- rhombohedral SnGe₈C(112̄0) (R3m), thickness t = 3.9 Å: r²SCAN work function Φ 4.50 eV
- fluorite-type platinum dialuminide(311) (Fm3̄m), thickness t = 14.2 Å: sX-LDA work function Φ 4.50 eV
- BaPtTe (P63/mmc), (11-20) surface, 9.2 Å film: PBEsol work function Φ 3.04 eV
- monoclinic ScTeSe₄ (C2/m), ultrathin sheet, 3-layer: rVV10 (remark: doubtful: the cells may differ in a second way, such as a distortion that only some of them made, so their differences needn't come from the stated change) work function Φ 5.95 eV
- WReSSe3 (Pmn21), sheet, 1 layer: LDA (remark: doubtful: the cells may differ in a second way, such as a distortion that only some of them made, so their differences needn't come from the stated change) work function Φ 4.53 eV
- C54 RuAl₂(010), thickness t = 8.0 Å: LDA work function Φ 4.95 eV
- monoclinic Ta₃Nb₂VC₆(010) (C2/m), thickness t = 4.7 Å: r²SCAN+SOC work function Φ 4.07 eV
- orthorhombic Ba₂SnBi₂(001) (Immm), thickness t = 5.1 Å: r²SCAN+SOC work function Φ 1.90 eV
- hexagonal NbMoSi(101̄0) (P6̄2m), thickness t = 17.9 Å: PBEsol work function Φ 4.40 eV
- tetragonal BaMnP(100) (P4/nmm), thickness t = 3.8 Å: r²SCAN work function Φ 3.25 eV
- monoclinic Hf₆C₃N₂O(100) (C2/m), thickness t = 6.8 Å: PBEsol work function Φ 2.68 eV
- tetragonal Ta₂AlO₆(001) (P4₂/mnm), thickness t = 8.9 Å: r²SCAN work function Φ 4.27 eV
- orthorhombic Mg₄YAg(001) (Pmma), thickness t = 15.3 Å: HSE06 work function Φ 3.32 eV
- rhombohedral SrHgO₂(101̄0) (R3̄m), thickness t = 11.0 Å: PBEsol work function Φ 3.81 eV
- YCoAl2 (Cmcm), (001) surface, 7.0 Å film: PBEsol work function Φ 3.98 eV
- cubic TaMoNiAl(110) (F4̄3m), thickness t = 10.8 Å: r²SCAN+rVV10 work function Φ 4.56 eV